Simulation summary

## CaO, -1.2% [110] uniaxial strain
r2SCAN results
energy relative to the unstrained structure: 1.245 meV atom⁻¹
σ (uniaxial, tension positive): -2.425 GPa

## Nb12WO33 in C2, -1% (100) biaxial strain
r2SCAN results
energy relative to the unstrained structure: 2.113 meV atom⁻¹
average in-plane stress (tensile positive): -2.247 GPa

## TaCo in Pm-3m, -1% (001) biaxial strain
LDA results
remark: not the ground state; doubtful
energy relative to the unstrained structure: -1.278 meV atom⁻¹
average in-plane stress (tensile positive): 1.325 GPa

## orthorhombic URe2, +1% (001) biaxial strain
MACE-MPA-0 (machine-learned potential) results
energy relative to the unstrained structure: 3.548 meV atom⁻¹
average in-plane stress (tensile positive): 3.093 GPa

## BeHgZn2Se4 in R3m, under uniaxial strain of +3% in the [0001] direction, other dimensions fixed
PET-OMat-S+D3(BJ) (machine-learned potential) results
energy relative to the unstrained structure: 7.733 meV atom⁻¹
σ (uniaxial, tension positive): 3.568 GPa

## Ba2SrI6 in P-62m, -1.6% [11-20] uniaxial strain
PBEsol results
energy relative to the unstrained structure: 0.939 meV atom⁻¹
σ (uniaxial, tension positive): -0.485 GPa

## Hg5ZnS2Te4 in P3m1, +2% [1-100] uniaxial strain
PET-OMat-S (machine-learned potential) results
energy relative to the unstrained structure: 1.657 meV atom⁻¹
σ (uniaxial, tension positive): 0.797 GPa

## Y4CoNi3Sn2 in Cm, -1% biaxial strain in the (010) plane
PET-MAD-S 1.6 (machine-learned potential) results
energy relative to the unstrained structure: 1.414 meV atom⁻¹
average in-plane stress (tensile positive): -1.090 GPa

## TaSiGe in P3112, -2.4% [0001] uniaxial strain
PET-OMAD-S (machine-learned potential) results
energy relative to the unstrained structure: 9.146 meV atom⁻¹
σ (uniaxial, tension positive): -8.255 GPa

## BeHg3S4 in P-43m, -1.2% (001) biaxial strain
PET-OMat-S (machine-learned potential) results
energy relative to the unstrained structure: 1.362 meV atom⁻¹
average in-plane stress (tensile positive): -0.781 GPa

## MgSc2S4 in Fd-3m, +3% [001] uniaxial strain
PET-MAD-S 1.6 (machine-learned potential) results
energy relative to the unstrained structure: 3.593 meV atom⁻¹
σ (uniaxial, tension positive): 1.862 GPa

## W3Pb in Pm-3n, +1% (111) biaxial strain
PET-OMat-S (machine-learned potential) results
energy relative to the unstrained structure: 2.246 meV atom⁻¹
average in-plane stress (tensile positive): 2.053 GPa

## Ga2Te5 in Cmc21, -0.8% uniaxial strain along [100]
r2SCAN+D3(BJ) results
energy relative to the unstrained structure: 0.455 meV atom⁻¹
σ (uniaxial, tension positive): -0.500 GPa

## Bi2Se3 in P31c, +2% biaxial strain in the (10-10) plane
GFN1-xTB (tight binding) results
energy relative to the unstrained structure: 4.391 meV atom⁻¹
average in-plane stress (tensile positive): 1.299 GPa

## CsHgNO3Cl2 in P63/mmc, +1% biaxial strain in (10-10), no Poisson relaxation
PBEsol results
energy relative to the unstrained structure: 0.021 meV atom⁻¹
average in-plane stress (tensile positive): 0.279 GPa

## Mn3P in I-4, under uniaxial strain of +1.6% in the [001] direction, other dimensions fixed
SevenNet-l3i5 (machine-learned potential) results
energy relative to the unstrained structure: 1.694 meV atom⁻¹
σ (uniaxial, tension positive): 3.135 GPa